DFT results

Q: What does DFT (r2SCAN) give for Ca$_{2}$Rh$_{5}$InGa$_{2}$ [P4/mbm]?
A: The ε$_{2}$^inter(3 eV) is 9.3 and the ε$_{2}$^inter(5 eV) is 8.1.